{"compound": "tetragonal AgHg2BSe4", "space_group": "I-4, tetragonal", "system": "+1.6% equibiaxial strain in (001)", "method": "r2SCAN", "energy relative to the unstrained cell [meV/atom]": 2.128, "mean in-plane stress, positive in tension [GPa]": 0.864}
{"compound": "tetragonal Li2ClI", "space_group": "I-42d, tetragonal", "system": "+1.5% equibiaxial strain in (001)", "method": "PBEsol", "energy relative to the unstrained cell [meV/atom]": 0.550, "mean in-plane stress, positive in tension [GPa]": 0.225}
{"compound": "α-Ga2O3", "system": "-2.4% equibiaxial strain in (10-10)", "method": "GFN1-xTB (tight binding)", "energy relative to the unstrained cell [meV/atom]": 7.620, "mean in-plane stress, positive in tension [GPa]": -5.005}
{"compound": "BC8 Si", "system": "+1% equibiaxial strain in (111)", "method": "LDA", "energy relative to the unstrained cell [meV/atom]": 2.036, "mean in-plane stress, positive in tension [GPa]": 1.866}
{"compound": "trigonal RbMoSeO6", "space_group": "P312, trigonal", "system": "uniaxially strained by +1% along [11-20]", "method": "PET-OMat-S (machine-learned potential)", "energy relative to the unstrained cell [meV/atom]": 0.328, "uniaxial stress, positive in tension [GPa]": 0.726}
{"compound": "monoclinic Ag2HgGeS2Te2", "space_group": "C2, monoclinic", "system": "uniaxially strained by -4.5% along [010]", "method": "r2SCAN", "energy relative to the unstrained cell [meV/atom]": 3.875, "uniaxial stress, positive in tension [GPa]": -0.949}
{"compound": "rhombohedral Ga2Al2BAs5", "space_group": "R3m, rhombohedral", "system": "+0.5% equibiaxial strain in (10-10)", "method": "r2SCAN", "energy relative to the unstrained cell [meV/atom]": 0.562, "mean in-plane stress, positive in tension [GPa]": 0.849}
{"compound": "rock-salt CdS", "space_group": "Fm-3m", "system": "-1% uniaxial strain along [111]", "method": "MACE-MPA-0 (machine-learned potential)", "energy relative to the unstrained cell [meV/atom]": 0.513, "uniaxial stress, positive in tension [GPa]": -0.786}